| compound | space group | case | method | heat of solution of P [eV] | heat of solution of P at saturation [eV] | change of volume by one atom of P [Å³] | excess of the heat at saturation over that from the element [eV] |
|---|---|---|---|---|---|---|---|
| SnGe₂ | Pmma, no. 51 | phosphorus dissolved at low concentration | r2SCAN | 0.14 | 0.25 | -11.5 | 0.11 |
| PdGe₂ | Fm3̄m, no. 225 | phosphorus dissolved at low concentration | r2SCAN | 0.25 | 0.58 | -1.8 | 0.33 |
| Pt₃GaSi₄ | P6₃/mmc, no. 194 | phosphorus dissolved at low concentration | r2SCAN | 0.52 | 1.19 | 1.7 | 0.67 |
| PtGe₂ | Pnnm, no. 58 | phosphorus dissolved at low concentration | r2SCAN | -0.31 | 0.37 | -3.6 | 0.68 |
| ZrGe2 | Cmcm | dilute P solute | r2SCAN | -0.24 | 1.13 | -2.6 | 1.37 |
| Pt₅Ga₂Si₈ | I4/m, no. 87 | phosphorus dissolved at low concentration | r2SCAN | 0.67 | 1.34 | 1.2 | 0.67 |